{"formula": "galena (PbS)", "sg": "Fm-3m", "case": "interstitial Cl", "xc": "DFT-HSE06", "minimum Cl–Pb interatomic distance in charge state -1 [Å]": 2.79}